| Crystal | Symmetry | System | Functional | Remark | Result | measured |
|---|---|---|---|---|---|---|
| CuI$_{2}$Br | P2$_{1}$/m, No. 11 | - | DFT-PBEsol | - | aggregate shear-wave velocity V$_{S}$ 1.344 km s⁻¹; elastic-constant Debye temperature T$_{D}$ 141.7 K | - |
| A15 Mo3Sn | Pm-3n | Na substituting for Sn, 1 in 8 | PET-OMat-S (machine-learned potential) | - | energy of substitution 3.31 eV | - |
| LiFePb$_{2}$O$_{6}$ | - | (010) surface slab, about 8 Å thick (on the ordered crystal's own axes) | DFT-PBEsol | not the ground state | cell length a 6.144 angstrom; b-axis lattice constant 11.01 angstrom; mean nearest-neighbour (NN) spacing 1.907 angstrom; geometric thickness (center to center of the outermost atoms) 5.970 angstrom | - |
| L10 NiPt | - | Ti incorporated on the Ni sublattice (TiNi), 1 in 16 | DFT (r2SCAN) | - | cell length a 2.713 angstrom; unit cell dimension c 3.594 angstrom; ⟨d$_{NN}$⟩ (dopant site, 12-fold coordination) 2.669 angstrom; relative change in mean atomic volume 0.843 % | - |
| Sb6Se4Te5 | C2/m | - | MACE-MPA-0+D3(BJ) (machine-learned potential) | without LO-TO splitting | highest optical phonon frequency at Γ 185 1/cm | - |
| Fe$_{3}$Ir$_{3}$Co$_{8}$ | Cmmm, No. 65 | - | PBEsol+DMFT | - | max. long-lived d moment (PM state) 2.123 Bohr magnetons; largest instantaneous d-shell magnetic moment 2.558 Bohr magnetons | - |
| NbMo$_{8}$(110) surface | I4/mmm, No. 139 | 20.0 Å film | r2SCAN+D3(BJ) | - | E$_{vac}$ − E$_{F}$ 4.59 eV | - |
| WCo4Al | P-3m1 | - | HISS | - | density of states within about 0.4 eV of the Fermi energy 0.317 states/eV per atom; spin polarization around the Fermi energy 4.50 %; highest spin magnetic moment among all atomic sites 2.023 Bohr magnetons | - |
| Y$_{4}$CoAg(110) surface | C2/c, No. 15 | 13.5 Å film | DFT (r2SCAN) | - | E$_{vac}$ − E$_{F}$ 3.14 eV | - |
| Ca$_{2}$AlGeAs | P$\bar{1}$, No. 2 | neutral vacant Al site (VAl), 30-atom cell, from the pure elements | DFT (r2SCAN) | - | formation enthalpy 1.86 eV | - |
| CrMn$_{2}$Ni(110) surface | P4/mmm, No. 123 | 4.1 Å film | DFT (r2SCAN) | doubtful | theoretical energy band gap 0.00 eV | - |
| RuInO4 | P2/c | (001) surface, 5.2 Å film | HSEsol | not the ground state | valence band maximum below the vacuum level 6.57 eV | - |
| Au2Rh2Ge2Se7S | Cm | - | DFT (r2SCAN) | doubtful: the gap is so narrow that the bands may be inverted | reciprocal of the direction-averaged inverse hole effective mass 0.623 m_0 | - |
| Ni$_{3}$N (trinickel nitride) | P6$_{3}$22, No. 182 | - | DFT (r2SCAN) | - | cell length a 4.573 angstrom; unit cell dimension c 4.240 angstrom; mass per unit volume 8.221 g/cm³; mean nearest-neighbour (NN) spacing 1.865 angstrom; minimum nearest-neighbour distance 1.865 angstrom | a = 4.622, c = 4.306 Å; Ni3N (hexagonal, P6322): density = 7.66 g/cm³ |
| Zn$_{6}$S$_{3}$SeTe$_{2}$ | Cm, No. 8 | neutral vacant Zn site (VZn) (site 3 of 6), 24-atom cell | hybrid DFT (HSE06) | - | theoretical widest band gap in the vicinity of the Fermi level 2.143 eV; theoretical HOMO-LUMO energy gap ΔE$_{HL}$ 0.000 eV | - |
| Y$_{2}$Pt$_{6}$Si(001) surface | C2/m, No. 12 | 11.7 Å film | DFT-PBEsol | - | density of states within about 0.2 eV of the Fermi energy 0.413 states/eV per atom | - |
| BiSb$_{5}$SeTe$_{8}$ | Cm, No. 8 | - | PET-MAD-S 1.6+D3(BJ) (machine-learned potential) | - | Hill shear modulus 15.81 GPa; Young's modulus E in the Hill approximation 39.57 GPa; Voigt-Reuss-Hill Poisson ratio ν$_{VRH}$ 0.252 | - |
| RhAgP$_{2}$O$_{8}$ | C2/m, No. 12 | neutral vacant P site (VP), 36-atom cell, from the pure elements | hybrid DFT (HSE06) | doubtful: it includes the strain energy of another functional's geometry | formation enthalpy 10.41 eV | - |
| Y$_{2}$RuCoSi$_{2}$ | P$\bar{4}$m2, No. 115 | neutral vacant Y site (VY), 24-atom cell, from the pure elements | r2SCAN+rVV10 | doubtful: it includes the strain energy of another functional's geometry | formation enthalpy 3.63 eV | - |
| V$_{4}$Mo$_{5}$(110) surface | C2/m, No. 12 | 3.7 Å film | hybrid DFT (HSE06) | - | theoretical energy band gap 0.00 eV | - |
| Sc$_{2}$CoAs(010) surface | Amm2, No. 38 | 10.7 Å film | hybrid DFT (HSE06) | doubtful: it includes the strain energy of another functional's geometry | E$_{surf}$ 0.61 J m⁻² | - |
| 1T'-tantalum(IV) telluride | C2/m, No. 12 | Hf incorporated on the Ta sublattice (HfTa) (site 1 of 2), 1 in 9 | HSE06+D3(BJ) | - | density of states within about 0.4 eV of the Fermi energy 0.307 states/eV per atom | - |
| Y$_{2}$SiS(110) surface | I4$_{1}$/amd, No. 141 | 9.9 Å film | optB88-vdW | - | density of states within about 0.2 eV of the Fermi energy 0.492 states/eV per atom | - |
| Cu$_{2}$HgSnSTe$_{3}$ | Cm, No. 8 | - | DFT (r2SCAN) | - | theoretical energy band gap 0.00 eV | - |
| W$_{2}$B (tungsten hemiboride) | I4/mcm, No. 140 | Ge incorporated on the W sublattice (GeW), 1 in 16 | hybrid DFT (HSE06) | - | density of states within about 0.4 eV of the Fermi energy 0.389 states/eV per atom | - |
| YZr$_{5}$In$_{6}$ | Immm, No. 71 | - | optPBE-vdW | doubtful: it includes the strain energy of another functional's geometry | formation energy per atom -0.31 eV atom⁻¹ | - |
| BaFeRhP$_{2}$(100) surface | I$\bar{4}$m2, No. 119 | 5.8 Å film | DFT-PBEsol | - | E$_{surf}$ 1.49 J m⁻² | - |
| CaRuIrSi$_{2}$(100) surface | I$\bar{4}$m2, No. 119 | 8.2 Å film | HSE12s | - | E$_{vac}$ − E$_{F}$ 4.27 eV | - |
| CuGaSn | R$\bar{3}$m, No. 166 | - | PET-OMAD-S (machine-learned potential) | - | volume 18.8 Å³/atom | - |
| La2Rh3ZnP4 | P-4m2 | neutral Rh vacancy (5-fold site), 30-atom cell | hybrid DFT (HSE06) | - | density of states within about 0.4 eV of the Fermi energy 0.259 states/eV per atom | - |
| Hf3Te2 | I4/mmm | - | BEEF-vdW | - | density of states within about 0.4 eV of the Fermi energy 0.638 states/eV per atom | - |
| Ru$_{3}$PtNi$_{3}$Ge$_{4}$ | P3m1, No. 156 | neutral vacant Ni site (VNi) (site 3 of 3), 33-atom cell, from the pure elements | MACE-MPA-0 (machine-learned potential) | - | formation enthalpy 0.36 eV | - |